Simulation summary

Calculations on a Tc atom occupying a Sn lattice site (TcSn) in tetragonal rutile SnO2 (charge 0, spin 3/2, about D2h symmetry, nucleus: O with 3 Sn at 2.06 Å, 4.26 Å from the atom with the most spin, mean of 8 alike) with PBEsol on HSE06 geometries yield a ¹⁷O A_iso of -0.93 MHz, an A_dip(¹⁷O) (A∥ = A_iso + 2A_dip) of -0.23 MHz, an electric quadrupole interaction constant eQV_zz/h of O-17 of 6.55 MHz and an integrated spin magnetization in the atom's Voronoi volume of 0.003 electrons. Calculations on a Mo atom occupying a Zr lattice site (MoZr) in monoclinic ZrO2 [No. 14] (charge +1, spin 1/2, about C1 symmetry, nucleus: O with 1 Mo at 1.93 Å and 2 Zr at 2.15 to 2.24 Å, 1.93 Å from the atom with the most spin) with HSE06 hybrid DFT yield a ¹⁷O A_iso of 0.35 MHz, an A_dip(¹⁷O) (A∥ = A_iso + 2A_dip) of -6.60 MHz, an electric quadrupole interaction constant eQV_zz/h of O-17 of -3.13 MHz, an EFG asymmetry parameter η of 0.39, an integrated spin magnetization in the atom's Voronoi volume of 0.030 electrons and a p-projected spin magnetization within the atom's PAW sphere of 0.012 electrons. Calculations on a Ga–N defect pair (Ga_i–N_O) in β-Ga2O3 (charge +1, spin 1/2, on the O site with 3 Ga at a mean 1.87 Å, about Cs symmetry, nucleus: O with 3 Ga at 1.83 to 1.85 Å, 1.85 Å from the atom with the most spin) with DD-PBE0 on HSE06 geometries (remark: this charge is never the stable one) yield a ¹⁷O A_iso of -98.7 MHz, an A_dip(¹⁷O) (A∥ = A_iso + 2A_dip) of -8.88 MHz, an electric quadrupole interaction constant eQV_zz/h of O-17 of 5.69 MHz and an integrated spin magnetization in the atom's Voronoi volume of 0.066 electrons. With r2SCAN on HSE06 geometries, we obtain for Ag on Hf's site in monoclinic HfO2 [P21/c] (charge +2, spin 1/2, about C1 symmetry, nucleus: O with 3 Hf at 2.06 to 2.11 Å, 2.61 Å from the atom with the most spin) (remark: in a test radical the isotropic part was over 25% off the all-electron value) a ¹⁷O A_iso of -18.7 MHz and an A_dip(¹⁷O) (A∥ = A_iso + 2A_dip) of -19.5 MHz. With HSE06 hybrid DFT, we obtain for Y on Zr's site next to a vacancy of O in ZrSiO4 [I41/amd] (charge 0, spin 1/2, about Cs symmetry, nucleus: O with 1 Si at 1.63 Å and 2 Zr at 2.13 to 2.32 Å, 3.31 Å from the atom with the most spin, mean of 2 alike) (remark: this charge is never the stable one) a ¹⁷O A_iso of -3.38 MHz, an A_dip(¹⁷O) (A∥ = A_iso + 2A_dip) of -1.59 MHz, an integrated spin magnetization in the atom's Voronoi volume of 0.019 electrons and a p-projected spin magnetization within the atom's PAW sphere of 0.006 electrons. Calculations on a W–F defect pair (WHf–FO) in ordered Hf0.5Zr0.5O2 [No. 7] (polar orthorhombic phase, Hf and Zr in alternate (001) planes, charge +1, spin 1, on the O site with 2 Hf and 1 Zr at a mean 2.11 Å, about C1 symmetry, nucleus: O with 1 W at 2.06 Å, 1 Hf at 2.15 Å and 2 Zr at 2.18 to 2.29 Å, 2.06 Å from the atom with the most spin) with HSE06 hybrid DFT yield a ¹⁷O A_iso of 0.76 MHz, an A_dip(¹⁷O) (A∥ = A_iso + 2A_dip) of -2.65 MHz, an electric quadrupole interaction constant eQV_zz/h of O-17 of -1.69 MHz, an EFG asymmetry parameter η of 0.89, an integrated spin magnetization in the atom's Voronoi volume of 0.057 electrons and a p-projected spin magnetization within the atom's PAW sphere of 0.015 electrons. Calculations on a Li–Sn defect pair (Li_i–Sn_Si) in low quartz (SiO2) (charge 0, spin 1/2, about C1 symmetry, nucleus: O with 1 Si at 1.59 Å and 1 Sn at 1.96 Å, 1.96 Å from the atom with the most spin) with PBEsol on HSE06 geometries yield a ¹⁷O A_iso of -71.9 MHz, an A_dip(¹⁷O) (A∥ = A_iso + 2A_dip) of -17.0 MHz, an electric quadrupole interaction constant eQV_zz/h of O-17 of -4.22 MHz and an integrated spin magnetization in the atom's Voronoi volume of 0.108 electrons. With DD-PBE0 on HSE06 geometries, we obtain for a Pt atom occupying a Ti lattice site (PtTi) in rutile TiO2 (charge +1, spin 1/2, about C1 symmetry, nucleus: O with 3 Ti at 1.93 to 1.99 Å, 2.76 Å from the atom with the most spin, mean of 2 alike) a ¹⁷O A_iso of -2.65 MHz, an A_dip(¹⁷O) (A∥ = A_iso + 2A_dip) of -3.08 MHz, an electric quadrupole interaction constant eQV_zz/h of O-17 of 1.61 MHz and an integrated spin magnetization in the atom's Voronoi volume of 0.017 electrons.